Calculated properties

* orthorhombic FeAl5(001) slab in Pmma, #51, 13.9 Å slab: r²SCAN ⟨dNN⟩ 2.490 Å, slab thickness between the outermost nuclei 13.04 Å, shortest interatomic contact 2.414 Å